Within PET-MAD-S 1.6 (machine-learned potential), NbRhAu in I4mm (remark: without LO-TO splitting) is found to have a highest zone-center phonon of 205 cm-1. Yb3LuO4Cl4 in Pm was studied in rev-vdW-DF2, where its energy of mixing from YbOCl and LuOCl in the R-3m structure equals -0.039 meV/atom. Within GGA-PBEsol, Fe substituting for Cu (site 2 of 2) in hexagonal Y2Cu2Te in P-6m2, #187 (1 in 12) is found to have a substitution energy of 0.87 eV. Within HSE, orthorhombic Au6Cu5 in Immm, #71 is found to have a density of states within about 0.4 eV of the Fermi level of 0.233 states/eV per atom. Within r2SCAN-L, neutral interstitial N in triclinic HfZr5C5 in P-1, #2 (33-atom cell) is found to have a density of states within about 0.4 eV of the Fermi level of 0.248 states/eV per atom. Ba2Sr3Pd in Immm was studied in SevenNet-0 (machine-learned potential), where its lowest optical phonon at the zone centre (negative if imaginary) equals 15.58 cm⁻¹. Within r²SCAN, Sr substituting for Pb (site 3 of 3) in trigonal Pb3HfZr2O9 in P3m1, #156 (1 in 9) is found to have a calculated widest gap near the Fermi level of 3.773 eV and a calculated gap between filled and empty levels of 3.773 eV. orthorhombic B3N2P in C222, #21 was studied in HSE, where its calculated widest gap near the Fermi level equals 2.308 eV and its calculated gap between filled and empty levels equals 2.308 eV. Ir substituting for Pt (site 1 of 2) in tetragonal Co4Pt3Pd in P4/mmm, #123 (8.33% Ir) was studied in GGA-PBEsol, where its lattice constant a equals 2.655 Å, its lattice constant c equals 14.61 Å, its mean distance from the doped site to its 12 nearest neighbours equals 2.605 Å and its change in volume per atom equals -0.078 %. Within LC-ωPBE, monoclinic Lu2CCl2 in C2/m, #12 is found to have a calculated band gap of 6.47 eV. Within HSE12s, a (10-10) slab of trigonal La2Pd6Al in P-3m1, #164 (14.9 Å film) is found to have a density of states within about 0.2 eV of the Fermi level of 0.328 states/eV per atom. A (001) slab of orthorhombic Ni4ZnO5 in Immm, #71 (7.3 Å film) was studied in HSEsol (remark: not the ground state), where its largest spin moment on one atom equals 1.708 μB. A film with its surfaces parallel to the (110) planes of LaYAgCu (about 8 Å thick, with Au for the outermost Ag) was studied in GGA-PBEsol, where its work function equals 3.09 eV. Within mBEEF, the neutral In vacancy (site 1 of 3) in orthorhombic In6AlPAs6 in Imm2, #44 (28-atom cell) (remark: doubtful: the moment doesn't fit the electron count, so bands are partly filled on this k-mesh) is found to have a net spin moment of the cell of 0.854 μB and a largest spin moment on one atom of 0.183 μB. As substituting for Ge in L12 Fe3Ge (1 in 8) was studied in r²SCAN, where its density of states within about 0.4 eV of the Fermi level equals 0.447 states/eV per atom, its spin polarisation near the Fermi level equals -7.73 % and its largest spin moment on one atom equals 2.767 μB. A (001) slab of tetragonal Rh5Ni4 in I4/mmm, #139 (3.6 Å film) was studied in GGA-PBEsol, where its surface energy equals 2.62 J/m2. Within HSE, Er substituting for W in wolframite-type magnesium wolframate in P2/c, #13 (1 in 4) is found to have a calculated gap between filled and empty levels of 1.080 eV, a net spin moment of the cell of 6 μB and a largest spin moment on one atom of 3.129 μB. Within rigid-ion Morse (force field), orthorhombic calcium zirconium trioxide in Cmcm, #63 is found to have a shear modulus (Hill average) of 70.64 GPa, a Young's modulus (Hill average) of 184.3 GPa, a Poisson's ratio (Hill average) of 0.305, a longitudinal speed of sound in a polycrystal of 7.326 km/s, a transverse speed of sound in a polycrystal of 3.882 km/s and an elastic Debye temperature of 553.6 K. Experimentally, CaZrO3 (Pnma) has a Young's modulus of 180 GPa (ceramic). monoclinic Co8NiPt2 in Cm, #8 was studied in r²SCAN, where its density of states within about 0.4 eV of the Fermi level equals 0.841 states/eV per atom, its spin polarisation near the Fermi level equals -69.93 %, its largest spin moment on one atom equals 2.054 μB and its energy of mixing from Co8Ni3 and Co8Pt3 in the C2/m structure equals 2.440 meV/atom. A (100) slab of tetragonal YFeSi in P4/nmm, #129 (12.0 Å film) was studied in BEEF-vdW, where its magnetic moment equals 0.23 μB/atom. Cd substituting for Pd (site 4 of 4) in tetragonal Nb2Pd9In in P4/mmm, #123 (1 in 18) was studied in OFR2, where its density of states within about 0.4 eV of the Fermi level equals 0.811 states/eV per atom. Within r2SCAN+D3(BJ)-ATM, a sheet of W2Mo3S2Se8 is found to have a calculated widest gap near the Fermi level of 1.617 eV and a calculated gap between filled and empty levels of 1.617 eV. Within PBEsol+DMFT, tetragonal Ca2RhN2 in I4/mmm, #139 is found to have a calculated band gap of 0.00 eV. Within HISS, a (001) slab of orthorhombic Ta5WMo6 in Immm, #71 (20.3 Å film) is found to have a work function of 4.77 eV. Within r2SCAN+rVV10, tetragonal MgSc3Ni2 in P4/mmm, #123 is found to have a formation energy of -0.35 eV/atom. The (110) surface of Sc4CoNi3 in P4/mmm (8.8 Å film) was studied in HSE, where its calculated band gap equals 0.00 eV. Within GGA-PBEsol, a (101) slab of tetragonal Mg4ScZn5 in P4/mmm, #123 (12.8 Å film) is found to have a surface energy of 1.16 J/m2. rhombohedral RbScTe2 in R-3m, #166 was studied in HSE, where its calculated smallest direct gap equals 2.281 eV. Sn4Ge4Se3STe4 in Cm was studied in rev-vdW-DF2 (remark: doubtful: the gap is so narrow that the bands may be inverted), where its hole mass (harmonic mean over directions) equals 0.217 m_e. Within vdW-DF-cx, CuCo2Te4 in I41/amd is found to have a density of states within about 0.4 eV of the Fermi level of 0.490 states/eV per atom. Within GGA-PBEsol, the neutral Zr vacancy in rhombohedral HfZrCS in R3m, #160 (28-atom cell) is found to have a density of states within about 0.4 eV of the Fermi level of 0.267 states/eV per atom. monoclinic Sc6CN2 in C2/m, #12 was studied in GGA-PBEsol, where its bulk modulus equals 100 GPa.